FeHg6Se18Zn11 (space group P31m, No. 157) was studied in MS-PBEl, where its calculated occupied-unoccupied gap equals 0.000 eV. A (100)-cut slab of CrNa3O4 (about 10 Å thick (on the ordered crystal's own axes)) was studied in r²SCAN, where its workfunction equals 3.23 eV. Within HISS, CoScZn (space group P31m, No. 157) is found to have a near-Fermi-level density of states (DOS, window half-width ≈ 0.4 eV) of 0.523 states/eV per atom. Within HSE, a K-for-Sr substitution (K_Sr) in BGe2Ru2Sr (space group P4/mmm, No. 123) (1 in 4) is found to have a near-Fermi-level density of states (DOS, window half-width ≈ 0.4 eV) of 0.191 states/eV per atom. The neutral O vacancy (V_O) in Fr4IrO4 (space group C2/m, No. 12) (36-atom cell, from the pure elements) was studied in HSE (remark: not the ground state), where its E_f equals 3.33 eV. Within PET-OMat-S (machine-learned potential), Ca5LaN4 (space group C2/m, No. 12) is found to have a formation energy from the elements of -0.87 eV per atom. A (110)-cut slab of Hf2RhZn (about 9 Å thick, with Au for the outermost Rh) was studied in r²SCAN, where its workfunction equals 4.51 eV. Within HSE, neutral interstitial H (H_i) in CdCl6CsV (space group P312, No. 149) (27-atom cell) is found to have a calculated occupied-unoccupied gap of 0.580 eV, a total magnetization of the cell of 7 Bohr magnetons and a largest local spin magnetic moment μ_spin of 2.553 Bohr magnetons. Within LDA, the (110) surface of MgRhNiIn (space group F-43m) (8.8 Å film) (remark: doubtful: it includes the strain energy of another functional's geometry) is found to have a surface energy σ of 1.53 J m-2. Within r2SCAN+D3(BJ)-ATM+SOC, ordered Cd0.5Hg0.5S (space group Pna2_1, No. 33) is found to have a calculated smallest direct gap of 0.693 eV. InLa4Te3 (space group I4/mmm, No. 139) was studied in MACE-MPA-0 (machine-learned potential), where its polycrystalline shear modulus in the Voigt-Reuss-Hill approximation equals 22.96 GPa, its E_VRH equals 59.45 GPa, its elastic tensor component C11 equals 122.3 GPa, its elastic tensor component C12 equals 10.46 GPa, its elastic tensor component C13 equals 10.82 GPa and its elastic tensor component C33 equals 125.7 GPa. Within OFR2, Cu substituting for Mn in MoMnFeAl (space group F-43m) (1 in 8) is found to have a near-Fermi-level density of states (DOS, window half-width ≈ 0.4 eV) of 0.487 states/eV per atom. Sn3Si4 (space group C2/m) was studied in SCAN, where its near-Fermi-level density of states (DOS, window half-width ≈ 0.4 eV) equals 0.037 states/eV per atom. Within GGA-PBEsol, the (110) surface plane of Co4RhTi5 (space group P4/mmm, No. 123) (8.3 Å film) is found to have a near-E_F spin polarization of 2.61 %. PSc3 (space group Pnma, No. 62) was studied in TM, where its calculated electronic band gap equals 0.00 eV. Within GGA-PBEsol, the (11-20) surface plane of Al4Co2Ni (space group R3m, No. 160) (4.1 Å film) is found to have a near-Fermi-level density of states (DOS, window half-width ≈ 0.2 eV) of 0.911 states/eV per atom and a largest local spin magnetic moment μ_spin of 1.308 Bohr magnetons. Within rev-vdW-DF2, the (110) surface plane of CdISbSe2 (space group C2/m, No. 12) (7.9 Å film) is found to have a conduction band minimum below the vacuum level of 4.28 eV. The (110) surface plane of CoRuSc2 (space group Fm-3m, No. 225) (4.4 Å film) was studied in WC, where its near-Fermi-level density of states (DOS, window half-width ≈ 0.2 eV) equals 1.524 states/eV per atom, its near-E_F spin polarization equals -57.58 % and its largest local spin magnetic moment μ_spin equals 0.801 Bohr magnetons. A Sn-for-Mg substitution (Sn_Mg) in BIr4Mg2Sc2 (space group I4/mmm, No. 139) (1 in 8) was studied in vdW-DF (remark: doubtful: it includes the strain energy of another functional's geometry), where its energy of substitution equals 1.45 eV. Within GGA-PBEsol, the neutral Zr vacancy (V_Zr) in Mg3Zr (space group P6_3/mmc, No. 194) (24-atom cell) is found to have a near-Fermi-level density of states (DOS, window half-width ≈ 0.4 eV) of 0.736 states/eV per atom. Within HISS, the (11-20) surface plane of Pb2SSnTe2 (space group P3m1, No. 156) (6.6 Å film) is found to have a conduction band minimum below the vacuum level of 3.90 eV. A Pd-for-Cu substitution (Pd_Cu) in CuPt2Zn (space group P4/mmm, No. 123) (1 in 8) was studied in r2SCAN+D3(BJ)-ATM+SOC, where its near-Fermi-level density of states (DOS, window half-width ≈ 0.4 eV) equals 0.543 states/eV per atom. The (11-20) surface plane of ordered AlP0.25As0.75 (space group P3m1, No. 156) (4.0 Å film) was studied in r2SCAN+rVV10, where its surface energy σ equals 0.80 J m-2. Within MACE-MPA-0 (machine-learned potential), Au8HfIn4Zr7 (space group Amm2, No. 38) is found to have a formation energy from the elements of -0.50 eV per atom. Within PET-MAD-S 1.6 (machine-learned potential), AlAuNb (space group I4mm, No. 107) (remark: without LO-TO splitting) is found to have a highest-frequency Γ mode without LO–TO splitting of 300 cm-1. An Al-for-Zn substitution (Al_Zn) (next to 4 Au, 4 Ir and 6 Zn) in AuIr2Zn3 (space group P4/mmm, No. 123) (1 in 12) was studied in GGA-PBEsol (remark: doubtful), where its near-Fermi-level density of states (DOS, window half-width ≈ 0.4 eV) equals 0.290 states/eV per atom. The (110) surface plane of ordered Si0.5Sn0.5 (space group Pnnm, No. 58) (9.8 Å film, hydrogen-capped) was studied in GGA-PBEsol, where its conduction band minimum below the vacuum level equals 3.75 eV. Within PET-MAD-S 1.6 (machine-learned potential), a neutral Sb-on-Sc antisite (site 1 of 2) in a sheet of Sc2Bi2Sb2Te9 (30-atom cell, from the pure elements) is found to have an E_f of 3.30 eV. Re substituting for Mg in chalcopyrite MgSiAs2 (space group I-42d) (1 in 16) was studied in MACE-MPA-0 (machine-learned potential), where its energy of substitution equals 3.04 eV. A neutral Pd vacancy in IrPd2Te6 (space group P-31m) (27-atom cell) was studied in vdW-DF-cx, where its near-Fermi-level density of states (DOS, window half-width ≈ 0.4 eV) equals 0.429 states/eV per atom. A Fe-for-Ni substitution (Fe_Ni) in AlLa5Ni2 (space group Fmmm, No. 69) (1 in 8) was studied in LDA, where its near-Fermi-level density of states (DOS, window half-width ≈ 0.4 eV) equals 1.074 states/eV per atom. Within GAM, Ni substituting for Mn (site 1 of 2) in Mn2FeCoN4 (space group I-4) (1 in 8) is found to have a near-Fermi-level density of states (DOS, window half-width ≈ 0.4 eV) of 0.763 states/eV per atom.